{"compound": "tetragonal CuTeBr", "space_group": "P4122", "system": "carriers: electrons", "method": "HSE06", "electron mass in HSE06 without spin-orbit coupling, in the lightest direction [mₑ]": 0.48, "electron mass in HSE06 without spin-orbit coupling, in the heaviest direction [mₑ]": 0.50, "assured density-of-states mass of the electrons in HSE06 without spin-orbit coupling [mₑ]": 1.52, "complexity factor of the electrons in HSE06 without spin-orbit coupling": 5.5, "assured complexity factor of the electrons in HSE06 without spin-orbit coupling": 5.5, "least vertical distance from the electrons' band to the next, near its edge, in HSE06 without spin-orbit coupling [eV]": 0.00}